First-principles data

| Formula | System | Functional | Remark | Isotropic ¹⁷O hyperfine coupling [MHz] | Principal ¹⁷O hyperfine value (smallest in size) [MHz] | Principal ¹⁷O hyperfine value (middle in size) [MHz] | Principal ¹⁷O hyperfine value (largest in size) [MHz] |
|---|---|---|---|---|---|---|---|
| amorphous InGaZnO4 quenched at 3 K/ps | O atom (neighbours Ga at 1.85 Å (which has 4 O), In at 2.13 Å (6 O), In at 2.25 Å (5 O); 2.73 Å from the defect) at an O vacancy (charge +1; the missing O was bonded to 3 In; nearest metals In at 1.8 Å, In at 2.3 Å, In at 2.4 Å, Ga at 2.9 Å and Ga at 3.5 Å) | DFT (r2SCAN) | not checked against measurements; a learned potential made the glass; it may ionize in a larger cell; this form is never the stable one in HSE06 | -77.0 | -68.0 | -68.0 | -96.0 |